DFT results

Q: What does DFT (r2SCAN) give for an extra Mn atom in organosilicate glass (SiCOH) with one methyl group to each Si (charge 0, mean over cells' lowest sites) (remark: the glass is a bond-switching model)?
A: The Bader partial charge of manganese is 1.21 e and the total magnetisation is 5 μ_B.

Task: estimate the DFT (r2SCAN) result for Mn diffusion via vacancies in HfC (hafnium(IV) carbide) (space group No. 225) (replacing carbon, with a carbon-site vacancy as its partner).
Answer: Bader charge on Mn at the saddle point -0.35 e, transition-state manganese magnetic moment 2.70 μ_B, relaxation volume at the saddle point 17.6 Å³, minimum Mn-C distance at the transition state 1.89 angstrom and minimum Mn-Hf distance at the transition state 2.35 angstrom